First-principles data

[HSE06] monoclinic VYOSe₂ in C2/m: computed direct band gap = 0.53 eV
[HSE06] Os2As3P in Pm: computed direct band gap = 1.63 eV, computed E_g (with SOC) = 1.10 eV, computed lowest direct bandgap including spin-orbit interaction = 1.50 eV